Computed values

1. AgBi₂SbO₆ in Pm: r2SCAN+rVV10 ρ 8.55 g/cc, atomization energy per atom 4.11 eV/atom
2. Fe₂HfSe₄ in P3̄m1: r2SCAN+rVV10 magnetic moment per atom 0.0 μB per atom
3. BeBP3 in I41md: r²SCAN magnetic moment per atom 0.0 μB per atom
4. larnite (dicalcium silicate): DD-RSH-CAM calculated bandgap energy 8.6 eV
5. BaFe₂TiO₆ in R3̄m: r2SCAN+U ΔE_f -2.3 eV/atom
6. NbMn₂ in Fd3̄m: r2SCAN+rVV10 shear modulus G 91 GPa, modulus of elasticity 209 GPa
7. Cu4ZnO3 in P2/m: r²SCAN magnetic moment per atom 0.0 μB per atom
8. Sr₅GeAs₂ in Pnma: r²SCAN volume per atom 33 Å3/atom
9. Ba₂LuO₃(O₂) in C2/m: r²SCAN (remark: the magnetic order is undecided) magnetic moment per atom 0.1 μB per atom
10. FeCo₄Al in C2/m: r²SCAN volume per atom 11 Å3/atom
11. IrVO₃ in Pm: r2SCAN+U ρ 9.07 g/cc, decomposition energy ΔE_d (compound minus competing phases) 77 meV per atom, DOS(E_F) 0.28 per eV per atom
12. (101)-oriented MnRhB surface in Pnma: r²SCAN workfunction 4.2 eV
13. Mn4CN in I-4m2: r2SCAN+rVV10 calculated bandgap energy 0.0 eV
14. ZrTiVMn3 in P63mc, double counting: fixed, bands: pbesol, kelvin: 600: PBEsol+DMFT at 600 K with a fixed double counting, paramagnetic DMFT gap in the paramagnetic phase 0.0 eV, DMFT mass enhancement 1.40, Sommerfeld coefficient γ per formula unit from DMFT 25.4 mJ/(mol K²), maximum persistent local magnetic moment along one axis in the paramagnetic state (DMFT) 0.50 μ_B, largest instantaneous local magnetic moment along one axis from DMFT 2.04 μ_B
15. Cu₂ZrO₄ in P1̄: r²SCAN volume per atom 11 Å3/atom
16. NdMn2GeSi in I4mm: r²SCAN shear modulus G 62 GPa, modulus of elasticity 150 GPa
17. Sc₂MnAlBi in P2₁/m: r2SCAN+rVV10 ΔE_f -0.4 eV/atom
18. La₈CoPd₇As₈ in P6̄m2, no spin: r²SCAN ρ 7.84 g/cc, atomization energy per atom 4.99 eV/atom, DOS(E_F) 0.154 per eV per atom
19. ordered Cs₀.₅Li₀.₅Au in I4̄2d: HSE06 calculated bandgap energy 1.8 eV
20. tin diselenide in C2/m, no spin: r2SCAN+rVV10 ΔE_f -0.3 eV/atom; vs observed: SnSe2 (P-3m1): formation enthalpy -124.7 kJ/mol (298 K)
21. Ni₂Sc₂O₅ in P1̄: r2SCAN+U largest local moment 1.67 μ_B, μ_0M 0.00 T, energetic preference for ferromagnetism over the lowest-lying alternative ordering -65 meV per magnetic atom
22. ScTa₃ in P4/nmm: r²SCAN volume per atom 20 Å3/atom
23. Mn3PtB in Pm-3m: r²SCAN ΔE_f -0.2 eV/atom
24. strontium arsenide in R3̄c: SCAN magnetic moment per atom 0.0 μB per atom